Computed values

HSE06 predicts that hafnium-site lanthanum next to hafnium-site niobium in monoclinic HfO₂ (P2₁/c, no. 14) (charge +2, spin 1, about C1 symmetry, nucleus: La with 7 O at 2.31 to 2.43 Å, part of the defect, 4.3 Å from the atom with the most spin) has a net unpaired spin inside the atomic Voronoi polyhedron of 0.026 electrons, a s-orbital spin population in the atom's PAW sphere of 0.004 electrons, a p-orbital spin population in the atom's PAW sphere of 0.017 electrons, an integrated d spin density inside the atomic PAW sphere of 0.004 electrons and a f-orbital spin population in the atom's PAW sphere of 0.003 electrons.